{"formula": "GeC", "sg": "P-6m2", "xc": "MS2", "remark": "doubtful: it includes the strain energy of another functional's geometry", "relative energy E_rel (reference: R3m structure) [meV atom⁻¹]": 1181}
{"formula": "SrBi2S4", "sg": "Cmcm", "xc": "SG4", "remark": "doubtful: it includes the strain energy of another functional's geometry", "relative energy E_rel (reference: R3m structure) [meV atom⁻¹]": -212.0}
{"formula": "4H-SiC", "case": "initial structure: P63mc, variant 2", "xc": "TPSS", "remark": "doubtful: it includes the strain energy of another functional's geometry", "relative energy E_rel (reference: R3m structure) [meV atom⁻¹]": -0.21}
{"formula": "GaSCl", "sg": "P3m1", "xc": "PET-MAD-S 1.6+D3(BJ) (machine-learned potential)", "relative energy E_rel (reference: R3m structure) [meV atom⁻¹]": -0.93}